Computed values

MgSc$_2$La (P4mm, tetragonal) | r2SCAN meta-GGA | CIE 1976 lightness 82 | a* 1 | color parameter b* 0.00 | chroma C* 1
AuNb$_2$C (R$\bar{3}$m, rhombohedral) | r2SCAN meta-GGA | CIE 1976 lightness 75 | a* -1 | color parameter b* -2 | chroma C* 2
NiCoP$_6$ (C2/m, monoclinic) | r2SCAN meta-GGA | CIE 1976 lightness 74 | a* -2 | color parameter b* -4 | chroma C* 4
CaLaAl (P63/mmc) | r2SCAN meta-GGA | CIE 1976 lightness 80 | a* -1 | color parameter b* 3 | chroma C* 3
AlZn$_2$Pd$_3$Zr$_3$ (Amm2, orthorhombic) | r2SCAN meta-GGA | CIE 1976 lightness 81 | a* -1 | color parameter b* 5 | chroma C* 5
Al$_3$Pd$_3$ZrY$_2$ (Amm2, orthorhombic) | r2SCAN meta-GGA | CIE 1976 lightness 79 | a* -2 | color parameter b* 3 | chroma C* 4
ZnRh$_3$La$_2$P$_4$ (P$\bar{4}$m2, tetragonal) | r2SCAN meta-GGA | CIE 1976 lightness 70 | a* 3 | color parameter b* 0.00 | chroma C* 3
TiTa2Mo (P4/mmm) | r2SCAN meta-GGA | CIE 1976 lightness 76 | a* 5 | color parameter b* 1 | chroma C* 5
PdLaCaSi$_3$ (Fmmm, orthorhombic) | r2SCAN meta-GGA | CIE 1976 lightness 74 | a* -3 | color parameter b* 3 | chroma C* 4
Pd$_3$Ni$_4$V (I4/mmm, tetragonal) | r2SCAN meta-GGA | CIE 1976 lightness 88 | a* 0.00 | color parameter b* 1 | chroma C* 1
MoNbB (Cmcm, orthorhombic) | r2SCAN meta-GGA | CIE 1976 lightness 79 | a* 0.00 | color parameter b* 3 | chroma C* 3
AuAgLaCa (F$\bar{4}$3m, cubic) | r2SCAN meta-GGA | CIE 1976 lightness 76 | a* 7 | color parameter b* 13 | chroma C* 14
GaCrSc$_2$C (P4/mmm, tetragonal) | r2SCAN meta-GGA | CIE 1976 lightness 73 | a* 1 | color parameter b* -2 | chroma C* 2
Y4Ag2AuGa (R-3m) | r2SCAN meta-GGA | CIE 1976 lightness 71 | a* -1 | color parameter b* 2 | chroma C* 2
Zn$_6$CaSr$_5$ (Cmmm, orthorhombic) | r2SCAN meta-GGA | CIE 1976 lightness 83 | a* -1 | color parameter b* 0.00 | chroma C* 1
Zr$_3$Hf$_2$ScN$_6$ (C2/m, monoclinic) | r2SCAN meta-GGA | CIE 1976 lightness 95 | a* -5 | color parameter b* 16 | chroma C* 16
YRh2Sn (I4/mmm) | r2SCAN meta-GGA | CIE 1976 lightness 73 | a* 6 | color parameter b* 1 | chroma C* 7
Ca2Ag12Ga5 (R-3m) | r2SCAN meta-GGA | CIE 1976 lightness 90 | a* -1 | color parameter b* 9 | chroma C* 9
La2RhPd (P21/m) | r2SCAN meta-GGA | CIE 1976 lightness 78 | a* -1 | color parameter b* 1 | chroma C* 2
Au$_6$PtSc$_2$ (C2/m, monoclinic) | r2SCAN meta-GGA | CIE 1976 lightness 76 | a* -1 | color parameter b* 3 | chroma C* 3
C15 Mg$_2$La (Fd$\bar{3}$m, cubic) | r2SCAN meta-GGA | CIE 1976 lightness 86 | a* -2 | color parameter b* 10 | chroma C* 10
BaCuAgAs2 (I-4m2) | r2SCAN meta-GGA | CIE 1976 lightness 74 | a* -3 | color parameter b* 5 | chroma C* 6
Al$_6$Ga$_2$Co (P$\bar{6}$2m, hexagonal) | r2SCAN meta-GGA | CIE 1976 lightness 86 | a* 2 | color parameter b* -3 | chroma C* 4
Sc5PS4 (Immm) | r2SCAN meta-GGA | CIE 1976 lightness 58 | a* 31 | color parameter b* 25 | chroma C* 40